Computed values

Formula	Symmetry	Case	Functional	Remark	Result	measured
C40 Ge2Nb	-	-	r2SCAN, for the best-conducting or the mean polarisation	above a zero of ε1 at 0.76 eV that is too damped to count	lowest plasmon energy ħω_p (highest-conductivity or averaged polarization) 19.34 eV	-
crednerite CuMnO2	-	-	DFT (r2SCAN)	-	crystallographic density Dx 5.45 g/cc; signed distance to the hull of all other phases (positive above) -3 meV per atom; cohesive energy 4.71 eV per atom	density 5.3 g/cm³ (crednerite)
ordered AgInTe0.5Se1.5	C2	-	hybrid DFT (HSE06)	-	magnetic moment 0.00 μB per atom	-
Bi2GeS4	R-3m	-	HSE06+D3	-	magnetic moment 0.00 μB per atom	-
Ta5Re3 intermetallic	P4/mmm	(110) surface	DFT (r2SCAN)	-	work function 4.69 eV	-
ordered In0.5Al0.5Te	I4/mcm	-	r2SCAN+rVV10	-	heat of formation -0.45 eV per atom	-
Cu2S2Se2SiZn	C2	-	r2SCAN+rVV10	without LO-TO splitting	maximum zone-center phonon frequency (no LO-TO splitting) 465 cm^-1	-
MoNi3	Pmmn	(100) surface, no spin	DFT (r2SCAN)	-	surface energy per unit area 2.50 J m⁻²	-
HfW7 intermetallic	Im-3m	-	DFT (r2SCAN)	-	crystallographic density Dx 18.64 g/cc; signed distance to the hull of all other phases (positive above) 80 meV per atom; cohesive energy 7.75 eV per atom; Fermi-level density of states 0.33 per eV per atom	-
scandium hafnium nitride (ScHfN2)	P4/mmm	-	DFT (r2SCAN)	-	crystallographic density Dx 9.14 g/cc; signed distance to the hull of all other phases (positive above) -5 meV per atom; cohesive energy 7.10 eV per atom; Fermi-level density of states 0.21 per eV per atom	-
Nb2Ru3Cd intermetallic	P-3m1	-	DFT (r2SCAN)	-	crystallographic density Dx 10.54 g/cc; signed distance to the hull of all other phases (positive above) 9 meV per atom; cohesive energy 5.72 eV per atom; Fermi-level density of states 0.17 per eV per atom	-
Cr2O8PbSe	Cmmm	-	r2SCAN+U	-	bulk modulus B0 203 GPa	-
InNbO4	P2/c	-	hybrid DFT (HSE06)	-	ion-clamped dielectric constant 4.51; lowest optical phonon frequency ω_opt(Γ) 119 cm^-1; highest phonon frequency at Γ with the non-analytical term correction 841 cm^-1	-
tantalum molybdenum selenide (Ta3MoSe8)	Pm	-	optB86b-vdW	-	magnetic moment 0.00 μB per atom	-
Fe7Ni	Im-3m	-	DFT (r2SCAN)	-	shear modulus G 91 GPa; Young's modulus 235 GPa	-
NbW4	C2/m	-	DFT (r2SCAN)	-	heat of formation -0.05 eV per atom	-
Ba2PdCu	P63/mmc	-	DFT (r2SCAN)	-	electrical resistivity of a square nanowire 8 nm wide at 300 K (r2SCAN, with any SOC correction) 45.1 μΩ cm; τ_Drude (300 K, r2SCAN, SOC-corrected where applicable) 14.0 fs; Ziman resistivity ρe-ph at T = 77 K (r²SCAN plus SOC correction, if any) 6.73 μΩ cm; plasma energy ħω_p (r2SCAN) 3.39 eV; temperature coefficient of the phonon-limited resistivity at 300 K (r2SCAN, with any spin-orbit correction) 0.341 % per K; ρ_max/ρ_min over directions (r2SCAN, SOC-corrected where applicable) 1.22	-
cesium silver hafnium sulfide (Cs2Ag2HfS4)	C222	-	PBEsol, with HSE06's band energies	-	ambipolar mobility μa 13.4 cm² V⁻¹ s⁻¹	-
Al2Se4Te	I4/m	-	Boltzmann equation in the hybrid HSE06	-	κC/(κP + κC) at 300 K (phonon BTE, HSE06) 2.96 %; anisotropy factor κ_lat(max)/κ_lat(min) at T = 300 K from the BTE with the HSE06 hybrid functional 1.72; min. principal κL (300 K, BTE, HSE06) 3.00 W/m·K; HSE06 mean relative line width of the phonon modes at 300 K from the Peierls-Boltzmann equation 1.89 %; mean phonon thermal conductivity at 300 K from Boltzmann transport with the HSE06 hybrid functional 3.71 W/m·K; average lattice thermal conductivity at 300 K for a grain size of 20 nm (HSE06) 1.51 W/m·K	-
ilmenite-type CoO3Ti	-	-	r2SCAN+rVV10	-	crystallographic density Dx 5.09 g/cc; signed distance to the hull of all other phases (positive above) 1 meV per atom; cohesive energy 6.19 eV per atom	density 5 g/cm³ (rhombohedral, 298 K)
FeCo6	C2/m	-	r2SCAN, from the optical spectrum	-	Drude plasma frequency 7.63 eV	-
Nd2CoPtO6	P21/c	-	r2SCAN+U	4f levels left out	calculated direct band gap 2.32 eV; calculated band gap including spin-orbit coupling 2.22 eV	-
silver aluminum telluride (AgAlTe2)	P-4m2	-	hybrid DFT (HSE06)	-	calculated band gap 1.43 eV	AgAlTe2 (chalcopyrite, I-42d): band gap 2.27 eV (direct)
ordered GeTe0.75Se0.25	R3m	(20-25) surface	DFT (r2SCAN)	-	surface energy per unit area 0.21 J m⁻²	-